compound  symmetry  case  functional  result
trigonal ordered GaSe0.125S0.875  P3m1  under 0.5 GPa  PBE+D3(BJ)  unit-cell parameter a 3.619 angstrom; lattice constant c 30.77 angstrom; calculated density 4.096 g/cm^3; average nearest-neighbor distance 2.368 angstrom
orthorhombic ordered Zr0.75Ti0.25O2  Amm2  -  GGA-PBE  E_form -3.2 eV/atom